| crystal | symmetry | system | functional | V/N [A^3/atom] |
|---|---|---|---|---|
| kravtsovite (PdAg2S) | - | - | PBEsol | 16.5 |
| Zr4N4BrClI2 | Fmm2 | - | HSE06+D3 | 22.9 |
| Cu2HgSnTe4 | I-42m | +1.5% (100) biaxial strain | PET-MAD-S 1.6+D3(BJ) (machine-learned potential) | 30.1 |
| Na5CuN2 | I4/mmm | under 6 GPa pressure | r2SCAN | 19.8 |